Computed values

H1 Rh1 S2 in Pmn2<sub>1</sub> | BEEF-vdW | calculated energy band gap 0.42 eV